Computed values

Ga2Al3AsSb4 (Cm); r²SCAN (remark: doubtful); mean electron mass: 0.09 m_e
NiFeK₂Cl₆ (C2); PBEsol+SOC; largest spin moment on one atom: 3.498 μB; largest orbital moment on one atom, in size: 0.175 μB
Pt7Ni (Fm-3m); HSE (remark: doubtful: the cells may be in different spin or electronic states, so their differences needn't come from the stated change); density of states within about 0.4 eV of the Fermi level: 0.791 states/eV per atom; spin polarisation near the Fermi level: -53.51 %; largest spin moment on one atom: 1.323 μB
Cu₅Ni (P-3m1), (10-10) surface plane, 8.7 Å film; r²SCAN; mean distance to the nearest neighbour: 2.453 Å; distance between the film's outermost nuclei: 7.818 Å; shortest distance between two atoms: 2.415 Å
Zn₇S₅Te₂ (Cm), neutral V(Zn) defect (site 3 of 7), 28-atom cell, from the pure elements; r2SCAN+D4; defect formation energy: 3.20 eV
MoSrO₄ (P2₁/c), Ta(Mo) defect, 1 in 4; GGA-PBEsol; calculated widest gap near the Fermi level: 3.684 eV; calculated gap between filled and empty levels: 0.044 eV
V2CrS6 (C2/m), sheet, 2 layers; GAM (remark: doubtful: the cells may differ in a second way, such as a distortion that only some of them made, so their differences needn't come from the stated change); density of states within about 0.2 eV of the Fermi level: 0.381 states/eV per atom; spin polarisation near the Fermi level: 85.52 %; largest spin moment on one atom: 2.803 μB
Au₆Mg (P4/mmm), Li(Au) defect (8-fold site), 1 in 24; PET-OMat-S (machine-learned potential); substitution energy: -0.90 eV